Calculated properties

At the PBEsol + Landauer transport level, tungsten at a Σ7 (321)[-111] symmetrical tilt grain boundary in face-centered cubic rhodium (substituting for Rh, 3.7 solute atoms per nm²) (remark: the same calculation in r2SCAN missed its lab check on pure metals' clean boundaries; the solute hardly binds there; the solute's site lies off the boundary plane; may not be converged) shows a ΔRA relative to the clean boundary of 0.174 fΩ m², an areal resistance of 0.681 fΩ m², a 1 − T̄ (T̄ = mean electron transmission probability) of 61.0 % and a ballistic Landauer conductance per unit area of 0.8957 ×10¹⁵ S/m².
According to PBEsol on r2SCAN+rVV10 geometries, an unsupported (011) nanosheet comprising 8 cationic layers of orthorhombic Pca21-Hf₀.₅Zr₀.₅O₂ (polar axis c, Hf and Zr in alternate planes, with 3 HCl taken up on each face per 37 Å² cell) (remark: not checked against measurements; it may have no barrier to the lower form; some molecules are loosely bound and turn easily; sensitive to the arrangement of H; only metastable) has an electron potential energy in vacuum outside the positive polar surface minus that outside the negative one of -0.52 eV.
According to LAK on r2SCAN geometries, an O atom (bonded to 2 In and 1 Ga at 1.90 to 2.10 Å) in indium gallium oxide (amorphous, 1 In per 2 Ga) (defect-free, quenched sample 5) (remark: such values missed their lab check; a learned potential made the glass) has an electric quadrupole coupling constant C_Q of the O-17 nucleus of 2.06 MHz.
At the r2SCAN level, single-layer TaOBr₂ with the NbOI₂-type structure (relaxed from a polar start) (remark: not checked against measurements; it has no polar well) shows a cell length along the metal-oxygen chain axis of 3.845 Å, a lattice vector length along the halogen-bridged axis of 6.968 Å, a vertical centre-to-centre distance between the highest and lowest atoms of 4.23 Å and a metal–metal dimerization (long minus short M–M distance across the halogen bridges) of 1.040 Å.
At the HSE06 ΔSCF on r2SCAN geometries level, a Zn atom (neighbours O at 1.99, 2.00 and 2.00 Å; H at 1.74 Å; nearest metal Zn at 2.91 Å; 1.74 Å from the defect) at an O vacancy holding one H (charge +1; as H on metal; the missing O was bonded to 2 In and 2 Zn; nearest metals Zn at 1.9 Å, In at 2.1 Å, In at 2.2 Å, Zn at 2.7 Å and Zn at 3.4 Å) in indium zinc oxide (amorphous, 1 In per 2 Zn) (remark: not checked against measurements; a learned potential made the glass; includes a lasting rearrangement of the glass; without the cell's charged background, about 0.2 eV higher per unit of positive charge) shows a Zn 2p XPS binding energy shift vs. the mean over Zn atoms in the defect-free film of 0.22 eV.
According to HSE06, Al on Ga's site next to a vacancy of N in wurtzite GaN (space group P63mc) (net spin 1 μB at charge +2 and 0 μB at charge +1) (remark: one charge is never the lowest (negative U); the pair isn't bound at some charges) has a (+2/+1) defect level above the top of the valence band of 0.45 eV and a (+2/+1) defect level below the bottom of the conduction band of 2.76 eV.
At the PBEsol ΔSCF on HSE06 geometries level, a Si atom (bonded to 3 O at 1.60 to 1.61 Å and 1 N at 1.73 Å; bonded to the added O; 0.8 Å into the amorphous SiO2 from the interface) at an N dangling bond (backed by two Si) with O in place of the N (charge 0; 0.1 Å into the amorphous SiO2 from the interface) in a stack of Si₀.₇₅Ge₀.₂₅(110) strained to Si, with nitrided SiO₂ on top (remark: atoms' shifts narrowly missed their lab check; one small model of the interface; the frozen core made Si's shifts 12% too large in test molecules) shows a ΔEB(Si 2p) relative to the same atom in the defect-free system of 0.34 eV, an initial-state contribution to the Si 2p core-level shift relative to the same atom without the defect of 0.25 eV and a final-state (screening) contribution to the Si 2p binding energy shift relative to the same atom in the defect-free structure of 0.09 eV.
According to transition-state theory on r2SCAN+rVV10, the reaction Si-CH3 + HBr → Si-Br + CH4 of one molecule with one Si-CH3 bond in Si₄₀C₄₄H₆₀ model of a-SiC:H at 42 at% H (at one 1.89 Å bond picked as typical, with the attacked Si bonded to 4 C, and the leaving C to 3 H and 1 Si at angles of 111°, 111° and 112° to the bond) (remark: not checked against measurements; the glass is a bond-switching model; no tunnelling or back reaction) has a lg A at 25 °C (prefactor A in s⁻¹, incl. ZPVE contribution) of 13.5, a log10 of the rate constant in s⁻¹ from the pre-reaction complex at 400 °C of 7.7, a decadic logarithm of the rate in s⁻¹, normalised per bond, with the dissolved molecules in equilibrium with 1 bar of gas at 400 °C of -6.8, a lg A at 400 °C (prefactor A in s⁻¹, incl. ZPVE contribution) of 13.4, a log10 of the rate constant in s⁻¹ from the pre-reaction complex at 900 °C of 10.1 and a decadic logarithm of the rate in s⁻¹, normalised per bond, with the dissolved molecules in equilibrium with 1 bar of gas at 900 °C of -1.6.
According to r2SCAN+rVV10//rev-vdW-DF2, CH₃I* → CH₃* + I* on the Al-terminated NiAl(100) surface (remark: the same calculation in rev-vdW-DF2 missed its lab check) has a reaction barrier measured from the adsorbed reactant of 0.28 eV and a transition-state energy referenced to the vapor-phase reactant of -0.47 eV.
According to r2SCAN, an O vacancy near the SiO₂-on-Si(001) interface after H addition to the defect (0.3 Å into the Si from interface 1) (remark: one site in one model; not checked against measurements) has a binding energy of H referenced to interstitial H (2.3 Å into the amorphous SiO₂), Fermi energy at the VBM of Si, positive = bound of 0.72 eV and an E_bind(H) referenced to H interstitial 2.3 Å deep in a-SiO₂, EF = (EV + EC)/2 of Si, positive for binding of 0.58 eV.
According to r2SCAN with half a core hole, an O atom (neighbours In at 2.02 Å (which has 5 O), In at 2.05 Å (5 O), Zn at 2.09 Å (5 O), Zn at 2.33 Å (5 O); 2.54 Å from the defect) at an O vacancy (charge +2; the missing O was bonded to 3 In and 1 Zn; nearest metals Zn at 1.8 Å, In at 2.5 Å, In at 2.7 Å, In at 2.7 Å and Zn at 3.0 Å) in indium zinc oxide (amorphous, 1 In per 1 Zn) (1 eV broadening, energy scale calibrated to ZnO's measured peak) (remark: such values missed their lab check; a learned potential made the glass; includes a lasting rearrangement of the glass) has an O K-edge absorption onset at a cross section of 0.25 Mb of 531.30 eV, a center of gravity of the O K-edge absorption from 528 to 548 eV of 538.69 eV, an E_peak (O K-edge XAS, peak 1 of 4) of 533.0 eV, an energy of the 2nd of 4 maxima in the oxygen K-edge X-ray absorption spectrum of 536.3 eV, an O K-edge absorption peak energy (3rd of 4 peaks) of 540.4 eV and a X-ray absorption peak energy Ep (O K edge, 4th of 4 peaks) of 545.8 eV.
According to HSE06 on r2SCAN geometries, a Ga atom (bonded to 5 O and 1 H; to 6 O without the defect; 2.13 Å from the defect) at an O vacancy holding one H (charge +1; as H on metal; the missing O was bonded to 3 Ga; nearest metals Ga at 2.0 Å, Ga at 2.1 Å, Ga at 2.2 Å, In at 3.5 Å and In at 3.7 Å) in indium gallium oxide (amorphous, 1 In per 5 Ga) (remark: such values missed their lab check; a learned potential made the glass; the sign means little, as η is near 1) has a C_Q(⁷¹Ga) of -12.8 MHz.
At the r2SCAN+rVV10 level, the band of the symmetric C-H stretch of CH3 bonded to O (the lower in wavenumber of 2 such; one mode per cell) at the reacting site after the step O-H* + O-Hf(OMe)3* → (O)2Hf(OMe)2* + MeOH (earlier: Hf(OMe)4 monomer binds at O-H and loses OMe as MeOH) on amorphous SiO2 with 4.1 OH per nm² (1.5 nm² cell) (remark: not checked against measurements; one small patch, and a learned potential made the glass; the product may have lower forms) shows a per-cell infrared absorption intensity for light polarized normal to the surface of 1.5 km/mol.
According to r2SCAN on r2SCAN+rVV10 geometries, an F atom (in F4W; bonded to W, and to Hf of the surface; F-W 2.25 Å, F-surface Hf 2.06 Å) of the adsorbed product of the step WF5* → WF4* + F* (earlier: WF6 dissociates at its bond to F) on bare monoclinic-phase HfO₂ (-111) substrate (coverage 0.76 per nm²) (remark: the product may have lower forms) has a F Bader charge (ground state) of -0.76 e, a Bader charge on F in the core-hole state, including the charge of the hole of -0.02 e and a screening electrons gained by the adsorbate with the core hole (Bader count, which overstates charge transfer) of 0.31.
According to PBE0-D3(BJ)/SMD//B3LYP-D4 with 12 explicit outer waters, the aqueous equilibrium [VO(H2O)5]²⁺ + NO3⁻ ⇌ [VO(NO3)(H2O)4]⁺ + H2O (ligand, in any protonation state: nitrate) (remark: the same calculation in ωB97M-V/SMD missed its lab check; the method's mean absolute error on like measurements is 3.3 log units; a structure keeps a stray imaginary mode) has a log₁₀ K_bind (25 °C) of 1.9.
According to LAK on r2SCAN geometries, an O atom (bonded to 1 In and 2 Ga at 1.84 to 2.05 Å) in a-InGaZnO₄ cooled at a rate of 3 × 10¹² K/s (defect-free, quenched sample 6) (remark: such values missed their lab check; a learned potential made the glass) has an electric quadrupole coupling constant C_Q of the O-17 nucleus of 5.08 MHz.